We ran HSE06 on r2SCAN geometries on a Ga atom (bonded to 4 O; 3.33 Å from the defect) at an O vacancy holding one H (charge +1; as H on metal; the missing O was bonded to 2 In and 1 Ga; nearest metals Ga at 1.9 Å, In at 2.0 Å, In at 2.4 Å, Ga at 3.3 Å and Zn at 3.4 Å) in melt-quenched amorphous InGaZnO4 (quench rate 3 K/ps) (remark: such values missed their lab check; a learned potential made the glass) and found that its ⁷¹Ga quadrupolar coupling constant C_Q is -16.1 MHz.